Relaxed structures from a DFT study of these cases:
- H2O adsorbed on a full inhibitor layer of bis(dimethylamino)dimethylsilane (bound by SiMe2(NMe2)2 → SiC4H12N* + C2H6N*; 1.3 per nm²) on bare C54-TiSi2(001)
- the reaction C4H12NSi* + H2O → C4H13NSi + OH* at a full inhibitor layer of bis(dimethylamino)dimethylsilane (bound by SiMe2(NMe2)2 → SiC4H12N* + C2H6N*; 1.3 per nm²) on bare C54-TiSi2(001)

They can include metastable forms and reference structures, such as a clean host or a free molecule. Learned potentials proposed many of the starting structures, and made any amorphous part.

A slab (C12H38N4OSi66Ti32), relaxed in r2SCAN+rVV10 with the first 48 atoms held:
153
Lattice="12.5473 0 0 -1.763 12.492 0 0 0 27.5" pbc="T T F"
Si 4.962 0.254 6
Ti 2.242 0.781 6
Si 12.07 1.307 6
Si 9.447 1.816 6
Ti 6.727 2.342 6
Si 4.008 2.869 6
Si 1.384 3.377 6
Ti 11.212 3.904 6
Si 8.493 4.43 6
Si 5.869 4.939 6
Ti 3.15 5.465 6
Si 0.43 5.992 6
Si 10.354 6.5 6
Ti 7.634 7.027 6
Si 4.915 7.553 6
Si 2.292 8.062 6
Ti -0.428 8.588 6
Si 9.4 9.115 6
Si 6.776 9.623 6
Ti 4.057 10.15 6
Si 1.338 10.676 6
Si -1.286 11.184 6
Ti 8.542 11.711 6
Si 5.822 12.238 6
Ti 0 0 8.127
Si 9.828 0.527 8.127
Si 7.204 1.035 8.127
Ti 4.485 1.562 8.127
Si 1.765 2.088 8.127
Si 11.689 2.596 8.127
Ti 8.97 3.123 8.127
Si 6.25 3.65 8.127
Si 3.627 4.158 8.127
Ti 0.907 4.684 8.127
Si 10.735 5.211 8.127
Si 8.112 5.719 8.127
Ti 5.392 6.246 8.127
Si 2.673 6.773 8.127
Si 0.049 7.281 8.127
Ti 9.877 7.808 8.127
Si 7.158 8.334 8.127
Si 4.534 8.842 8.127
Ti 1.815 9.369 8.127
Si -0.905 9.896 8.127
Si 9.019 10.404 8.127
Ti 6.299 10.931 8.127
Si 3.58 11.457 8.127
Si 0.956 11.965 8.127
Si 3.554 0.514 10.241
Si 8.069 2.069 10.234
Ti -0.873 6.235 10.214
Ti 4.522 12.486 10.218
Si 0.948 1.011 10.341
Ti 10.783 1.53 10.346
Si 5.404 2.598 10.312
Ti 2.691 3.121 10.32
Si -0.029 3.648 10.299
Si 9.86 4.201 10.277
Ti 7.169 4.689 10.31
Si 4.48 5.2 10.299
Si 1.834 5.732 10.257
Si 8.952 6.766 10.322
Si 6.293 7.334 10.273
Ti 3.591 7.825 10.332
Si 0.854 8.368 10.286
Si 10.815 8.823 10.285
Ti 8.108 9.366 10.265
Si 5.373 9.898 10.316
Si 2.777 10.403 10.276
Ti 0.031 10.922 10.263
Si 9.877 11.417 10.295
Si 7.257 11.934 10.27
Si 3.245 1.655 12.329
Si 10.252 2.996 12.312
Si 7.659 3.19 12.308
Si 6.669 6.172 12.333
Si 11.201 7.474 12.334
Ti 8.509 0.766 12.362
Si 5.842 1.245 12.356
Si 2.098 4.559 12.365
Si -0.47 4.959 12.356
Si 4.081 6.406 12.371
Ti 1.301 7.029 12.381
Si 8.544 8.05 12.408
Si 0.574 9.687 12.433
Si 7.626 10.731 12.389
Si 4.984 11.248 12.366
Ti 2.311 11.731 12.391
Si -0.467 12.158 12.437
Ti 0.41 2.391 12.539
Si 3.073 9.112 12.517
Ti 10.346 10.062 12.494
Si 11.223 0.133 12.568
Ti 4.952 3.865 12.629
Ti 5.864 8.65 12.575
Ti 9.375 5.454 12.657
N 4.987 3.594 14.59
N 9.27 5.484 14.637
H 10.226 8.732 14.715
O 10.486 9.665 14.661
Si 11.433 0.967 14.784
H 6.228 1.904 14.849
N 0.151 2.309 14.778
H 7.56 4.253 14.797
Si 3.693 9.086 14.777
H -1.099 9.68 14.789
H 3.776 5.279 14.887
N 5.521 8.92 14.85
H 1.789 0.971 15.016
H 9.362 2.427 14.963
H 11.296 3.887 15.018
H 10.972 6.661 15.018
H 3.619 11.618 14.988
H 2.195 2.684 15.136
H 5.531 6.81 15.061
H 5.902 10.995 15.083
H 0.436 4.333 15.31
C 1.445 1.932 15.393
C 5.539 2.537 15.41
C -0.31 3.545 15.446
C 8.234 4.841 15.421
H 7.079 7.604 15.357
H 7.282 9.939 15.403
H 2.098 10.819 15.436
H 9.109 0.762 15.501
C 9.815 1.604 15.514
C 4.28 4.507 15.465
C 10.087 6.275 15.53
C 5.999 7.685 15.504
C 6.2 10.046 15.525
C 3.19 10.754 15.505
H 3.023 6.817 15.7
H 4.742 1.891 15.814
H -1.324 11.793 15.886
H 7.618 5.58 15.959
H 9.516 7.121 15.959
C 2.894 7.864 15.964
H 1.819 8.077 15.958
H 3.519 3.986 16.068
C 10.258 12.25 16.096
H 8.667 4.18 16.189
H 4.966 4.989 16.18
H 9.527 11.45 16.213
H 6.085 2.954 16.271
H 10.433 5.682 16.393
H 1.357 1.88 16.486
H -0.441 3.371 16.523
H 9.925 1.908 16.56
H 5.79 7.698 16.583
H 5.963 10.053 16.598
H 3.453 10.834 16.564
H 12.094 0.298 17.046
H 3.247 8.007 16.991

A slab (C12H38N4OSi66Ti32), relaxed in r2SCAN+rVV10 with the first 48 atoms held:
153
Lattice="12.5473 0 0 -1.763 12.492 0 0 0 27.5" pbc="T T F"
Si 4.962 0.254 6
Ti 2.242 0.781 6
Si 12.07 1.307 6
Si 9.447 1.816 6
Ti 6.727 2.342 6
Si 4.008 2.869 6
Si 1.384 3.377 6
Ti 11.212 3.904 6
Si 8.493 4.43 6
Si 5.869 4.939 6
Ti 3.15 5.465 6
Si 0.43 5.992 6
Si 10.354 6.5 6
Ti 7.634 7.027 6
Si 4.915 7.553 6
Si 2.292 8.062 6
Ti -0.428 8.588 6
Si 9.4 9.115 6
Si 6.776 9.623 6
Ti 4.057 10.15 6
Si 1.338 10.676 6
Si -1.286 11.184 6
Ti 8.542 11.711 6
Si 5.822 12.238 6
Ti 0 0 8.127
Si 9.828 0.527 8.127
Si 7.204 1.035 8.127
Ti 4.485 1.562 8.127
Si 1.765 2.088 8.127
Si 11.689 2.596 8.127
Ti 8.97 3.123 8.127
Si 6.25 3.65 8.127
Si 3.627 4.158 8.127
Ti 0.907 4.684 8.127
Si 10.735 5.211 8.127
Si 8.112 5.719 8.127
Ti 5.392 6.246 8.127
Si 2.673 6.773 8.127
Si 0.049 7.281 8.127
Ti 9.877 7.808 8.127
Si 7.158 8.334 8.127
Si 4.534 8.842 8.127
Ti 1.815 9.369 8.127
Si -0.905 9.896 8.127
Si 9.019 10.404 8.127
Ti 6.299 10.931 8.127
Si 3.58 11.457 8.127
Si 0.956 11.965 8.127
Si 3.566 0.511 10.227
Si 1.82 5.735 10.246
Si 10.79 8.859 10.246
Ti 0.027 10.928 10.245
Ti 6.275 0.001 10.251
Si 0.937 1.007 10.319
Ti 10.776 1.534 10.329
Si 8.066 2.066 10.253
Si 5.384 2.65 10.272
Ti 2.69 3.127 10.314
Si -0.003 3.603 10.263
Si 9.88 4.145 10.317
Ti 7.182 4.695 10.283
Si 4.478 5.22 10.311
Ti -0.875 6.239 10.299
Si 8.955 6.766 10.319
Si 6.303 7.31 10.286
Ti 3.58 7.823 10.318
Si 0.858 8.384 10.287
Ti 8.106 9.365 10.28
Si 5.394 9.85 10.281
Si 2.766 10.387 10.278
Si 9.85 11.469 10.284
Si 7.232 11.961 10.286
Si 5.718 1.384 12.277
Si 3.179 1.628 12.303
Si 7.637 3.255 12.299
Si 2.145 4.601 12.35
Si -0.413 4.771 12.325
Si 6.687 6.114 12.343
Si 11.151 7.698 12.328
Si 4.977 11.074 12.294
Si 10.239 2.879 12.401
Si 4.083 6.464 12.384
Ti 1.26 7.026 12.351
Si 8.581 8.025 12.415
Ti 10.305 10.142 12.381
Si 7.612 10.752 12.391
Ti 2.326 11.726 12.362
Si -0.457 12.147 12.399
Ti 8.409 0.767 12.455
Ti 0.485 2.325 12.517
Si 3.051 9.072 12.537
Si 0.532 9.723 12.452
Si 11.119 0.248 12.605
Ti 4.909 3.88 12.626
Ti 9.407 5.43 12.642
Ti 5.879 8.617 12.575
O 8.072 0.813 14.612
N 4.846 3.577 14.603
N 9.353 5.454 14.611
Si 11.759 0.807 14.833
H 7.366 1.452 14.79
H 5.449 1.575 14.812
N 0.487 2.131 14.783
H 7.565 4.356 14.826
N 5.567 8.872 14.849
Si 3.738 9.055 14.778
H 3.97 5.447 14.916
H 11.114 6.578 14.895
H 3.735 11.586 14.924
H 2.112 0.786 15.026
H 11.643 3.723 15.025
H 8.853 1.136 15.084
H 2.536 2.498 15.12
H 5.596 6.765 15.057
H 5.964 10.949 15.072
H -0.99 11.32 15.149
H 0.796 4.181 15.185
C 1.78 1.756 15.392
C 5.304 2.478 15.415
C 0.062 3.403 15.413
C 8.343 4.824 15.433
H 7.132 7.573 15.372
H 7.334 9.883 15.387
H 2.186 10.844 15.389
C 4.32 4.593 15.49
C 10.264 6.192 15.461
C 6.049 7.642 15.507
C 6.253 10 15.512
C 3.276 10.753 15.467
H 2.918 6.833 15.697
H 9.914 11.021 15.721
C 10.713 11.77 15.672
H 9.761 7.05 15.938
H 9.978 2.286 15.963
H 6.243 2.725 15.95
C 2.911 7.879 15.993
H 8.784 4.057 16.094
H 3.472 4.214 16.086
H 7.852 5.552 16.098
H 1.864 8.197 16.058
C 10.559 1.388 16.191
H 4.577 2.219 16.201
H 5.079 4.941 16.21
H 10.656 5.556 16.273
H 9.896 0.569 16.489
H 1.694 1.718 16.487
H -0.001 3.295 16.503
H 3.537 10.86 16.524
H 5.827 7.652 16.583
H 6.024 10.01 16.587
H -1.532 11.99 16.701
H 3.338 7.957 16.998
H 11.146 1.625 17.084

A slab (C12H36N4Si66Ti32), relaxed in r2SCAN+rVV10 with the first 48 atoms held:
150
Lattice="12.5473 0 0 -1.763 12.492 0 0 0 27.5" pbc="T T F"
Si 4.962 0.254 6
Ti 2.242 0.781 6
Si 12.07 1.307 6
Si 9.447 1.816 6
Ti 6.727 2.342 6
Si 4.008 2.869 6
Si 1.384 3.377 6
Ti 11.212 3.904 6
Si 8.493 4.43 6
Si 5.869 4.939 6
Ti 3.15 5.465 6
Si 0.43 5.992 6
Si 10.354 6.5 6
Ti 7.634 7.027 6
Si 4.915 7.553 6
Si 2.292 8.062 6
Ti -0.428 8.588 6
Si 9.4 9.115 6
Si 6.776 9.623 6
Ti 4.057 10.15 6
Si 1.338 10.676 6
Si -1.286 11.184 6
Ti 8.542 11.711 6
Si 5.822 12.238 6
Ti 0 0 8.127
Si 9.828 0.527 8.127
Si 7.204 1.035 8.127
Ti 4.485 1.562 8.127
Si 1.765 2.088 8.127
Si 11.689 2.596 8.127
Ti 8.97 3.123 8.127
Si 6.25 3.65 8.127
Si 3.627 4.158 8.127
Ti 0.907 4.684 8.127
Si 10.735 5.211 8.127
Si 8.112 5.719 8.127
Ti 5.392 6.246 8.127
Si 2.673 6.773 8.127
Si 0.049 7.281 8.127
Ti 9.877 7.808 8.127
Si 7.158 8.334 8.127
Si 4.534 8.842 8.127
Ti 1.815 9.369 8.127
Si -0.905 9.896 8.127
Si 9.019 10.404 8.127
Ti 6.299 10.931 8.127
Si 3.58 11.457 8.127
Si 0.956 11.965 8.127
Si 3.554 0.515 10.248
Si 8.064 2.067 10.233
Si 10.797 8.859 10.236
Ti 4.518 12.486 10.226
Si 0.945 1.013 10.329
Ti 10.768 1.54 10.321
Si 5.406 2.592 10.326
Ti 2.705 3.115 10.311
Si -0.001 3.603 10.272
Si 9.864 4.181 10.285
Ti 7.18 4.694 10.319
Si 4.491 5.2 10.307
Si 1.833 5.717 10.25
Ti -0.874 6.242 10.296
Si 8.949 6.793 10.328
Si 6.285 7.343 10.275
Ti 3.581 7.821 10.332
Si 0.864 8.375 10.285
Ti 8.099 9.373 10.257
Si 5.361 9.897 10.324
Si 2.774 10.402 10.282
Ti 0.03 10.926 10.253
Si 9.861 11.445 10.265
Si 7.242 11.933 10.276
Si 3.235 1.666 12.339
Si 10.235 2.964 12.331
Si 7.651 3.186 12.311
Si -0.401 4.79 12.332
Si 6.709 6.193 12.335
Ti 1.287 7.01 12.35
Si 11.161 7.7 12.309
Ti 8.494 0.761 12.365
Si 5.825 1.227 12.384
Si 2.142 4.554 12.356
Si 4.108 6.42 12.38
Si 8.561 8.119 12.438
Si 0.53 9.676 12.443
Ti 10.332 10.136 12.387
Si 7.644 10.703 12.407
Si 4.968 11.243 12.378
Ti 2.291 11.725 12.4
Si -0.465 12.153 12.405
Si 11.164 0.163 12.49
Ti 0.431 2.323 12.544
Si 3.036 9.096 12.518
Ti 4.959 3.875 12.643
Ti 9.421 5.474 12.625
Ti 5.851 8.641 12.589
N 5.022 3.635 14.605
N 9.438 5.552 14.587
Si 11.428 0.804 14.732
N 0.196 2.086 14.809
H 7.646 4.461 14.812
Si 3.66 9.028 14.773
H 6.572 2.224 14.875
H 3.413 4.959 14.9
H 11.222 6.638 14.868
N 5.487 8.86 14.858
H 11.402 3.724 15.026
H 3.572 11.551 15.033
H 1.754 0.666 15.076
H 5.5 6.744 15.057
H 5.866 10.933 15.106
H 9.454 2.312 15.183
H 2.239 2.351 15.263
H -1.43 11.314 15.3
C 5.755 2.692 15.424
H 0.552 4.096 15.358
C 8.415 4.946 15.415
C 10.35 6.298 15.428
H 7.042 7.545 15.373
H 7.239 9.871 15.442
C 1.442 1.633 15.466
C -0.23 3.339 15.474
C 4.121 4.365 15.476
C 5.96 7.619 15.509
C 6.157 9.982 15.549
H 2.053 10.732 15.464
C 3.146 10.676 15.533
H 9.145 0.62 15.582
C 9.893 1.421 15.632
H 2.993 6.73 15.573
H 9.412 11.06 15.69
C 10.226 11.792 15.714
H 5.092 1.889 15.79
H 9.859 7.187 15.857
C 2.849 7.758 15.896
H 1.774 7.968 15.885
H 7.916 5.695 16.049
H 3.543 3.681 16.116
H 8.846 4.197 16.098
H 4.672 5.031 16.158
H 6.179 3.19 16.31
H 10.702 5.684 16.273
H -0.395 3.171 16.547
H 1.303 1.558 16.552
H 5.74 7.629 16.586
H 5.904 9.985 16.618
H 3.407 10.737 16.594
H 10.077 1.621 16.693
H 10.42 12.036 16.763
H 3.188 7.845 16.933

A slab (C8H25N3OSi65Ti32), relaxed in r2SCAN+rVV10 with the first 48 atoms held:
134
Lattice="12.5473 0 0 -1.763 12.492 0 0 0 27.5" pbc="T T F"
Si 4.962 0.254 6
Ti 2.242 0.781 6
Si 12.07 1.307 6
Si 9.447 1.816 6
Ti 6.727 2.342 6
Si 4.008 2.869 6
Si 1.384 3.377 6
Ti 11.212 3.904 6
Si 8.493 4.43 6
Si 5.869 4.939 6
Ti 3.15 5.465 6
Si 0.43 5.992 6
Si 10.354 6.5 6
Ti 7.634 7.027 6
Si 4.915 7.553 6
Si 2.292 8.062 6
Ti -0.428 8.588 6
Si 9.4 9.115 6
Si 6.776 9.623 6
Ti 4.057 10.15 6
Si 1.338 10.676 6
Si -1.286 11.184 6
Ti 8.542 11.711 6
Si 5.822 12.238 6
Ti 0 0 8.127
Si 9.828 0.527 8.127
Si 7.204 1.035 8.127
Ti 4.485 1.562 8.127
Si 1.765 2.088 8.127
Si 11.689 2.596 8.127
Ti 8.97 3.123 8.127
Si 6.25 3.65 8.127
Si 3.627 4.158 8.127
Ti 0.907 4.684 8.127
Si 10.735 5.211 8.127
Si 8.112 5.719 8.127
Ti 5.392 6.246 8.127
Si 2.673 6.773 8.127
Si 0.049 7.281 8.127
Ti 9.877 7.808 8.127
Si 7.158 8.334 8.127
Si 4.534 8.842 8.127
Ti 1.815 9.369 8.127
Si -0.905 9.896 8.127
Si 9.019 10.404 8.127
Ti 6.299 10.931 8.127
Si 3.58 11.457 8.127
Si 0.956 11.965 8.127
Si 3.574 0.514 10.243
Ti 10.782 1.545 10.245
Si -0.011 3.617 10.24
Si 1.818 5.737 10.237
Si 10.779 8.887 10.25
Ti 6.267 -0.001 10.267
Si 0.944 0.981 10.281
Si 8.075 2.027 10.277
Si 5.415 2.628 10.29
Ti 2.688 3.119 10.333
Si 9.887 4.125 10.329
Ti 7.203 4.679 10.291
Si 4.49 5.21 10.307
Ti -0.879 6.234 10.341
Si 8.959 6.773 10.323
Si 6.304 7.306 10.28
Ti 3.573 7.822 10.325
Si 0.852 8.387 10.285
Ti 8.098 9.367 10.258
Si 5.4 9.852 10.286
Si 2.772 10.393 10.28
Ti 0.041 10.928 10.255
Si 9.833 11.475 10.282
Si 7.229 11.97 10.304
Si 5.744 1.385 12.331
Si 7.712 3.238 12.32
Si 2.118 4.604 12.339
Si -0.414 4.699 12.349
Si 6.696 6.113 12.331
Ti 1.26 7.028 12.336
Si 11.159 7.767 12.34
Si 4.979 11.056 12.313
Si 11.236 0.267 12.393
Si 3.183 1.635 12.353
Ti 0.485 2.286 12.377
Si 10.327 2.789 12.442
Si 4.1 6.443 12.374
Si 8.573 8.051 12.413
Ti 10.288 10.175 12.423
Si 7.62 10.69 12.375
Ti 2.33 11.726 12.378
Si -0.426 12.139 12.441
Si 0.516 9.74 12.488
Ti 8.509 0.759 12.65
Ti 4.941 3.903 12.629
Ti 9.421 5.434 12.624
Ti 5.886 8.596 12.585
Si 3.058 9.084 12.551
O 8.358 0.639 14.499
N 4.833 3.637 14.574
N 9.455 5.407 14.571
H 3.062 4.754 14.838
H 11.287 6.422 14.803
N 5.591 8.671 14.841
Si 3.783 8.986 14.788
H 6.542 2.411 14.869
H 7.556 4.538 14.853
H 8.975 1.042 15.114
H 5.389 6.556 15.056
H 6.184 10.711 15.104
H 4.003 11.491 15.103
H 7.019 7.191 15.304
C 5.636 2.732 15.378
C 3.718 4.081 15.388
C 8.48 4.728 15.4
C 10.535 5.902 15.398
H 7.436 9.508 15.424
H 2.367 10.878 15.432
H 2.977 6.722 15.528
C 5.957 7.383 15.479
C 6.371 9.728 15.532
H 5.059 1.827 15.633
C 3.438 10.671 15.552
H 3.111 3.225 15.724
H 8.866 3.761 15.763
H 11.036 5.079 15.932
C 2.893 7.748 15.882
H 1.833 8.021 15.882
H 10.157 6.605 16.156
H 5.924 3.209 16.328
H 4.071 4.602 16.292
H 8.229 5.33 16.287
H 5.782 7.426 16.561
H 6.125 9.745 16.601
H 3.645 10.673 16.627
H 3.241 7.782 16.919

A slab (C8H25N3OSi65Ti32), relaxed in r2SCAN+rVV10 with the first 48 atoms held:
134
Lattice="12.5473 0 0 -1.763 12.492 0 0 0 27.5" pbc="T T F"
Si 4.962 0.254 6
Ti 2.242 0.781 6
Si 12.07 1.307 6
Si 9.447 1.816 6
Ti 6.727 2.342 6
Si 4.008 2.869 6
Si 1.384 3.377 6
Ti 11.212 3.904 6
Si 8.493 4.43 6
Si 5.869 4.939 6
Ti 3.15 5.465 6
Si 0.43 5.992 6
Si 10.354 6.5 6
Ti 7.634 7.027 6
Si 4.915 7.553 6
Si 2.292 8.062 6
Ti -0.428 8.588 6
Si 9.4 9.115 6
Si 6.776 9.623 6
Ti 4.057 10.15 6
Si 1.338 10.676 6
Si -1.286 11.184 6
Ti 8.542 11.711 6
Si 5.822 12.238 6
Ti 0 0 8.127
Si 9.828 0.527 8.127
Si 7.204 1.035 8.127
Ti 4.485 1.562 8.127
Si 1.765 2.088 8.127
Si 11.689 2.596 8.127
Ti 8.97 3.123 8.127
Si 6.25 3.65 8.127
Si 3.627 4.158 8.127
Ti 0.907 4.684 8.127
Si 10.735 5.211 8.127
Si 8.112 5.719 8.127
Ti 5.392 6.246 8.127
Si 2.673 6.773 8.127
Si 0.049 7.281 8.127
Ti 9.877 7.808 8.127
Si 7.158 8.334 8.127
Si 4.534 8.842 8.127
Ti 1.814 9.369 8.127
Si -0.905 9.896 8.127
Si 9.019 10.404 8.127
Ti 6.299 10.93 8.127
Si 3.58 11.457 8.127
Si 0.956 11.965 8.127
Si 3.573 0.514 10.243
Ti 10.783 1.544 10.245
Si -0.008 3.612 10.234
Si 1.818 5.736 10.237
Ti 6.266 -0.001 10.267
Si 0.945 0.982 10.28
Si 8.074 2.028 10.278
Si 5.416 2.629 10.29
Ti 2.688 3.119 10.333
Si 9.887 4.122 10.33
Ti 7.203 4.678 10.293
Si 4.489 5.21 10.307
Ti -0.88 6.235 10.341
Si 8.958 6.773 10.321
Si 6.303 7.306 10.281
Ti 3.571 7.822 10.324
Si 0.849 8.388 10.284
Si 10.779 8.886 10.253
Ti 8.098 9.367 10.259
Si 5.399 9.852 10.286
Si 2.771 10.394 10.28
Ti 0.04 10.929 10.254
Si 9.833 11.476 10.282
Si 7.228 11.971 10.304
Si 5.744 1.387 12.332
Si 7.715 3.237 12.322
Si 2.115 4.603 12.34
Si -0.415 4.694 12.335
Si 6.696 6.114 12.333
Ti 1.252 7.026 12.335
Si 11.152 7.766 12.349
Si 4.982 11.057 12.312
Si 11.233 0.269 12.393
Si 3.184 1.636 12.353
Ti 0.482 2.285 12.377
Si 10.328 2.781 12.446
Si 4.098 6.444 12.373
Si 8.576 8.048 12.414
Ti 10.285 10.178 12.424
Si 7.618 10.69 12.375
Ti 2.329 11.726 12.379
Si -0.428 12.142 12.438
Si 3.047 9.08 12.549
Si 0.511 9.741 12.487
Ti 4.941 3.905 12.63
Ti 9.422 5.431 12.62
Ti 5.883 8.597 12.586
Ti 8.51 0.758 12.651
O 8.355 0.638 14.5
N 4.834 3.652 14.577
N 9.493 5.365 14.566
H 3.044 4.74 14.84
H 11.403 6.226 14.79
N 5.582 8.684 14.841
Si 3.772 8.988 14.787
H 6.564 2.458 14.869
H 7.531 4.652 14.86
H 8.977 1.038 15.113
H 5.406 6.566 15.058
H 6.15 10.731 15.101
H 3.948 11.5 15.076
H 7.022 7.226 15.337
C 5.655 2.764 15.382
C 3.714 4.081 15.392
C 8.478 4.747 15.394
C 10.645 5.701 15.374
H 7.419 9.546 15.417
H 3.002 6.717 15.54
C 5.955 7.403 15.489
C 6.351 9.751 15.529
C 3.413 10.671 15.546
H 2.335 10.853 15.453
H 5.095 1.85 15.643
H 3.124 3.216 15.734
H 8.785 3.739 15.719
H 11.112 4.796 15.795
C 2.896 7.744 15.885
H 1.83 7.996 15.876
H 10.358 6.348 16.218
H 5.94 3.25 16.327
H 4.061 4.612 16.292
H 8.296 5.34 16.303
H 5.758 7.446 16.568
H 6.109 9.766 16.599
H 3.65 10.689 16.614
H 3.234 7.793 16.924
